With r2SCAN, we obtain for H_O (one H on an O site) in amorphous In-Ga-Zn oxide with In:Ga:Zn = 5:1:6 (q = 0, d(H–Zn) = 1.86 Å, d(H–In) = 2.02, 2.02 Å, nearest H···O = 2.70 Å) (remark: a learned potential made the glass) a Bader charge of H of -0.45 e.
Calculations on a substitutional H on an O site in amorphous indium gallium oxide (In/Ga = 1/5) (q = 0, H–Ga = 1.72 Å, H–In = 1.84 Å, nearest O at 2.38 Å from H) with r2SCAN (remark: a learned potential made the glass) yield a Bader charge of H of -0.43 e.
Calculations on H_i in a-In-Ga-Zn-O (In:Ga:Zn = 1:1:2) (q = 0, H–Zn = 1.72 Å, H–In = 1.85 Å, nearest O at 2.42 Å from H) with r2SCAN (remark: a learned potential made the glass) yield a Bader charge of H of -0.36 e.
With r2SCAN, we obtain for an O vacancy holding one H in amorphous In-Ga-Zn oxide (In:Ga:Zn = 1:2:1) (charge 0, with H bonded to Zn at 1.68 Å, In at 1.82 Å, and 2.45 Å from the nearest O) (remark: a learned potential made the glass) a Bader charge of H of -0.41 e.
With r2SCAN, we obtain for H_i in a-In-Sn-Zn-O (In:Sn:Zn = 3:1:2) (q = 0, H–Zn = 1.75 Å, H–In = 2.37 Å, nearest O at 2.25 Å from H) (remark: a learned potential made the glass) a Bader charge of H of -0.12 e.
Calculations on H at a vacancy trap on the Mo sublattice of orthorhombic Mo2C (molybdenum hemicarbide) in Pbcn (H coordinated by 3 Mo and 1 C) with r2SCAN yield a Bader charge on H of -0.34 e and a H Bader volume of 5.1 Å3.
Calculations on an extra H atom in amorphous Ti37Al27C36 (in one cell, at the most stable site, with nearby atoms Ti 1.92, Ti 1.94, Ti 1.98, Ti 2.42 Å away) with r2SCAN (remark: a learned potential made the glass) yield a Bader charge on H of -0.68 e, an approx. partial volume V_H of 1.4 Å3 and a maximum atomic displacement in the host (occurring for Al) of 0.19 Å.
With r2SCAN, we obtain for interstitial H in MoC in P-6m2 (most stable site, H next to 3 Mo and 6 C) a Bader charge on H of -0.33 e and a H Bader volume of 2.9 Å3.